{"formula": "TiIr", "sg": "Cmmm", "xc": "vdW-DF-C09", "lowest optical phonon at the zone centre (negative if imaginary) [cm⁻¹]": 96.41}
{"formula": "In5AlAs3Bi3", "sg": "P3m1", "case": "-1% uniaxial strain along [11-20]", "xc": "revPBE0", "calculated smallest direct gap [eV]": 0.535}
{"formula": "Au3MgTi2", "sg": "P4/mmm, #123", "xc": "SOGGA", "density of states within about 0.2 eV of the Fermi level [states/eV per atom]": 0.952, "spin polarisation near the Fermi level [%]": -1.60, "largest spin moment on one atom [μB]": 0.304}
{"formula": "CsHgI6In", "sg": "P312, #149", "xc": "r²SCAN+D4", "remark": "doubtful", "electron effective mass [m_e]": 0.59}
{"formula": "Al2Se2S", "sg": "Cm", "xc": "PBEsol+D3", "remark": "doubtful", "hole mass (harmonic mean over directions) [m_e]": 0.851}
{"formula": "CdIn4P4S", "sg": "R3m, #160", "xc": "r2SCAN meta-GGA", "electron effective mass [m_e]": 0.08}
{"formula": "MoFe8", "sg": "I4/mmm", "xc": "PET-OMat-S (machine-learned potential)", "lowest optical phonon at the zone centre (negative if imaginary) [cm⁻¹]": 134.8}
{"formula": "kesterite Ag2S4SiZn", "xc": "PET-OMat-S (machine-learned potential)", "lowest optical phonon at the zone centre (negative if imaginary) [cm⁻¹]": 34.72, "mean lattice thermal conductivity at 300 K [W/(m K)]": 0.821, "lattice thermal conductivity across the c axis at 300 K [W/(m K)]": 0.861, "lattice thermal conductivity along the c axis at 300 K [W/(m K)]": 0.742, "mean lattice thermal conductivity at 300 K with a single isotope of each element [W/(m K)]": 0.827}
{"formula": "Al2CuTi", "sg": "R3m, #160", "xc": "HISS", "remark": "doubtful", "mean Fermi velocity [10⁵ m/s]": 4.550}
{"formula": "KLaSrF6", "sg": "P3", "xc": "DFT (PBEsol)", "formation energy [eV/atom]": -3.80}
{"formula": "Ga2O3", "sg": "Ia-3", "case": "at 3 GPa", "xc": "r2SCAN meta-GGA", "static dielectric constant": 11.9, "experiment": "Ga2O3 (β, monoclinic, C2/m) at ambient pressure: static permittivity = 10"}
{"formula": "Mo3Nb4W2", "sg": "P-3m1, #164", "xc": "optB86b-vdW", "density of states within about 0.2 eV of the Fermi level [states/eV per atom]": 0.523}
{"formula": "CdI2-type nickel(IV) oxide", "case": "+1.2% shear strain between [1-100] and [0001]", "xc": "PBEsol+DMFT", "largest lasting moment of a d shell in the paramagnet [μB]": 0.011, "largest instantaneous moment of a d shell [μB]": 1.191}
{"formula": "CaSrSb2As2", "sg": "Pm", "case": "on the lattice of BaSrSb2As2", "xc": "r2SCAN meta-GGA", "remark": "doubtful", "density of states within about 0.2 eV of the Fermi level [states/eV per atom]": 0.253}
{"formula": "Ba3S4Sr", "sg": "Cmmm, #65", "xc": "DFT-LDA", "remark": "doubtful: it includes the strain energy of another functional's geometry", "formation energy [eV/atom]": -2.21}
{"formula": "Cs2AuBi", "sg": "Cmcm", "xc": "AM05", "volume [Å³/atom]": 44.4}
{"formula": "AlGaMgS2SeTe", "sg": "P1, #1", "case": "-0.8% biaxial strain in the (001) plane", "xc": "DFT-LDA", "volume [Å³/atom]": 24.1}
{"formula": "AsSSc2", "sg": "P6_3/mmc, #194", "xc": "SCAN", "density of states within about 0.2 eV of the Fermi level [states/eV per atom]": 0.448}
{"formula": "GePd8Si3", "sg": "I4mm, #107", "xc": "r²SCAN+SOC", "volume [Å³/atom]": 14.8}
{"formula": "Al2BGaP4", "sg": "Amm2, #38", "xc": "AK13", "calculated smallest direct gap [eV]": 1.653}
{"formula": "BiO4Y", "sg": "P2/c, #13", "xc": "DFT (PBEsol)", "remark": "doubtful", "static dielectric constant": 27.0}
{"formula": "lithium indium disulfide", "sg": "R3m, #160", "xc": "PBEsol+D3(BJ)+SOC", "electron effective mass [m_e]": 0.17}
{"formula": "GeSi5", "sg": "Imm2", "xc": "PET-OMAD-S (machine-learned potential)", "remark": "without LO-TO splitting", "highest zone-center phonon [cm-1]": 495}
{"formula": "AgScSe2", "sg": "P3m1, #156", "xc": "r2SCAN meta-GGA", "lowest optical phonon at the zone centre (negative if imaginary) [cm⁻¹]": 48.37}